When cyclo[CH2CH2CH2CHCH] adsorbed on Si/Ti-terminated C54-TiSi2(131) (axes a < b < c) is calculated with detailed balance with unit sticking on rev-vdW-DF2 (remark: this method missed its lab check on binding energies), the log10 k_des(200 °C) in s⁻¹ is 5.2, the log10 k_des(300 °C) in s⁻¹ is 7.5 and the log10 k_des(400 °C) in s⁻¹ is 9.0.
We ran detailed balance with unit sticking on RPBE//rev-vdW-DF2 on Al(N(CH3)2)F2 adsorbed on Al-terminated Al3Ta(110) (remark: the same calculation in rev-vdW-DF2 missed its lab check on binding energies) and found that its log10 k_des(200 °C) in s⁻¹ is 0.5, its log10 k_des(300 °C) in s⁻¹ is 3.5 and its log10 k_des(400 °C) in s⁻¹ is 5.7.
When SiHI3 adsorbed on Si-terminated tetragonal MoSi2(112) is calculated with detailed balance with unit sticking on rev-vdW-DF2 (remark: this method missed its lab check on binding energies; a pose with a barely broken bond is lower; some starts fell apart, so it may be short-lived), the log10 k_des(200 °C) in s⁻¹ is 9.7, the log10 k_des(300 °C) in s⁻¹ is 11.0 and the log10 k_des(400 °C) in s⁻¹ is 11.8.
We ran detailed balance with unit sticking on rev-vdW-DF2 on cyclo[CH(CH3)CH2CH2CH2CH2] adsorbed on Rh(211) (remark: this method missed its lab check on binding energies) and found that its log10 k_des(200 °C) in s⁻¹ is 7.8, its log10 k_des(300 °C) in s⁻¹ is 9.3 and its log10 k_des(400 °C) in s⁻¹ is 10.4.
When AlH2Br adsorbed on W(110) is calculated with detailed balance with unit sticking on optB88-vdW//rev-vdW-DF2 (remark: the same calculation in rev-vdW-DF2 missed its lab check on binding energies; some starts fell apart, so it may be short-lived), the log10 k_des(200 °C) in s⁻¹ is -17.5, the log10 k_des(300 °C) in s⁻¹ is -11.5 and the log10 k_des(400 °C) in s⁻¹ is -7.4.
We ran detailed balance with unit sticking on rev-vdW-DF2 on Mo(CH2CHCH2)Cp(CO)2 adsorbed on Mo(321) (remark: this method missed its lab check on binding energies; some starts fell apart, so it may be short-lived) and found that its log10 k_des(200 °C) in s⁻¹ is -42.1, its log10 k_des(300 °C) in s⁻¹ is -31.1 and its log10 k_des(400 °C) in s⁻¹ is -23.4.
We ran detailed balance with unit sticking on RPBE//rev-vdW-DF2 on AlH(N(CH3)2)2 adsorbed on Al/Rh-terminated RhAl(110) (remark: the same calculation in rev-vdW-DF2 missed its lab check on binding energies) and found that its log10 k_des(200 °C) in s⁻¹ is 0.4, its log10 k_des(300 °C) in s⁻¹ is 3.7 and its log10 k_des(400 °C) in s⁻¹ is 6.0.
When Hhfac adsorbed on Ir(111) (Hhfac: hexafluoroacetylacetone (enol)) is calculated with detailed balance with unit sticking on optB88-vdW//rev-vdW-DF2 (remark: the same calculation in rev-vdW-DF2 missed its lab check on binding energies), the log10 k_des(200 °C) in s⁻¹ is 1.6, the log10 k_des(300 °C) in s⁻¹ is 4.8 and the log10 k_des(400 °C) in s⁻¹ is 6.9.
We ran detailed balance with unit sticking on rev-vdW-DF2 on CH3C(CH2)CH3 adsorbed on Ru(0001) (remark: this method missed its lab check on binding energies) and found that its log10 k_des(200 °C) in s⁻¹ is 1.7, its log10 k_des(300 °C) in s⁻¹ is 4.5 and its log10 k_des(400 °C) in s⁻¹ is 6.4.
We ran detailed balance with unit sticking on rev-vdW-DF2 on adsorbed SiHBr3 on Si-terminated Mo3Si(110) (remark: this method missed its lab check on binding energies; some starts fell apart, so it may be short-lived) and found that its log10 k_des(200 °C) in s⁻¹ is 10.9, its log10 k_des(300 °C) in s⁻¹ is 11.8 and its log10 k_des(400 °C) in s⁻¹ is 12.4.
When W(CO)6 adspecies on the Si termination of tetragonal WSi2(112) is calculated with detailed balance with unit sticking on rev-vdW-DF2 (remark: this method missed its lab check on binding energies), the log10 k_des(200 °C) in s⁻¹ is 10.9, the log10 k_des(300 °C) in s⁻¹ is 12.1 and the log10 k_des(400 °C) in s⁻¹ is 13.0.
We ran detailed balance with unit sticking on rev-vdW-DF2 on AlH2(N(CH3)2) on Al3Sc(111) terminated by both Al and Sc (remark: this method missed its lab check on binding energies) and found that its log10 k_des(200 °C) in s⁻¹ is -3.0, its log10 k_des(300 °C) in s⁻¹ is 0.6 and its log10 k_des(400 °C) in s⁻¹ is 3.2.
When adsorbed atomic Br on Si-terminated Mo5Si3(110) is calculated with detailed balance with unit sticking on optB88-vdW//rev-vdW-DF2 (remark: the same calculation in rev-vdW-DF2 missed its lab check on binding energies), the log10 k_des(200 °C) in s⁻¹ is -22.3, the log10 k_des(300 °C) in s⁻¹ is -15.9 and the log10 k_des(400 °C) in s⁻¹ is -11.4.
When Ni(EtCp)2 adsorbed on Ni(111) is calculated with detailed balance with unit sticking on r²SCAN+rVV10//rev-vdW-DF2 (remark: the same calculation in rev-vdW-DF2 missed its lab check on binding energies), the log10 k_des(200 °C) in s⁻¹ is -1.3, the log10 k_des(300 °C) in s⁻¹ is 2.2 and the log10 k_des(400 °C) in s⁻¹ is 4.7.
We ran detailed balance with unit sticking on r²SCAN+rVV10//rev-vdW-DF2 on surface-bound Al(2,4-pentanedionate)Cl2 on IrAl (110), Al/Ir-terminated (acac: acetylacetonate) (remark: the same calculation in rev-vdW-DF2 missed its lab check on binding energies; some starts fell apart, so it may be short-lived) and found that its log10 k_des(200 °C) in s⁻¹ is -1.8, its log10 k_des(300 °C) in s⁻¹ is 2.2 and its log10 k_des(400 °C) in s⁻¹ is 4.9.
When Al(CH3CH(CH2)CH3)2(CH3) adsorbed on Al-terminated Al3Ti(110) is calculated with detailed balance with unit sticking on optB88-vdW//rev-vdW-DF2 (remark: the same calculation in rev-vdW-DF2 missed its lab check on binding energies; some starts fell apart, so it may be short-lived), the log10 k_des(200 °C) in s⁻¹ is 8.3, the log10 k_des(300 °C) in s⁻¹ is 10.2 and the log10 k_des(400 °C) in s⁻¹ is 11.5.
We ran detailed balance with unit sticking on RPBE//rev-vdW-DF2 on C2H2 adsorbed on Co(0001) (remark: the same calculation in rev-vdW-DF2 missed its lab check on binding energies) and found that its log10 k_des(200 °C) in s⁻¹ is -4.8, its log10 k_des(300 °C) in s⁻¹ is -1.1 and its log10 k_des(400 °C) in s⁻¹ is 1.6.
We ran detailed balance with unit sticking on optB88-vdW//rev-vdW-DF2 on Ru(dmbd)(CO)3 adsorbed on Ru/Si-terminated CsCl-type RuSi(110) (dmbd: 2,3-dimethylbutadiene) (remark: the same calculation in rev-vdW-DF2 missed its lab check on binding energies) and found that its log10 k_des(200 °C) in s⁻¹ is 8.5, its log10 k_des(300 °C) in s⁻¹ is 10.0 and its log10 k_des(400 °C) in s⁻¹ is 11.1.
When cyclo-CH(SiCl3)CHCHCHCH/CoSi2(110) (Co/Si termination) is calculated with detailed balance with unit sticking on optB88-vdW//rev-vdW-DF2 (remark: the same calculation in rev-vdW-DF2 missed its lab check on binding energies), the log10 k_des(200 °C) in s⁻¹ is 3.6, the log10 k_des(300 °C) in s⁻¹ is 6.3 and the log10 k_des(400 °C) in s⁻¹ is 8.3.
We ran detailed balance with unit sticking on optB88-vdW//rev-vdW-DF2 on CH3CCC(CH3)O on the Al/Ni-terminated (110) surface of NiAl (remark: the same calculation in rev-vdW-DF2 missed its lab check on binding energies) and found that its log10 k_des(200 °C) in s⁻¹ is -7.7, its log10 k_des(300 °C) in s⁻¹ is -3.0 and its log10 k_des(400 °C) in s⁻¹ is 0.4.
We ran detailed balance with unit sticking on optB88-vdW//rev-vdW-DF2 on CH3CH(CH3)CH3 on N-terminated ε-TaN(10-11) (remark: the same calculation in rev-vdW-DF2 missed its lab check on binding energies) and found that its log10 k_des(200 °C) in s⁻¹ is 8.3, its log10 k_des(300 °C) in s⁻¹ is 9.6 and its log10 k_des(400 °C) in s⁻¹ is 10.5.
When CH3CCH adsorbed on Si-terminated NbSi2(10-12) is calculated with detailed balance with unit sticking on r²SCAN+rVV10//rev-vdW-DF2 (remark: the same calculation in rev-vdW-DF2 missed its lab check on binding energies), the log10 k_des(200 °C) in s⁻¹ is -11.5, the log10 k_des(300 °C) in s⁻¹ is -6.5 and the log10 k_des(400 °C) in s⁻¹ is -2.9.
We ran detailed balance with unit sticking on r²SCAN+rVV10//rev-vdW-DF2 on CpH adsorbed on Co/Si-terminated CoSi(100) (remark: the same calculation in rev-vdW-DF2 missed its lab check on binding energies; the slab's lower magnetic state isn't used) and found that its log10 k_des(200 °C) in s⁻¹ is 0.5, its log10 k_des(300 °C) in s⁻¹ is 3.6 and its log10 k_des(400 °C) in s⁻¹ is 5.7.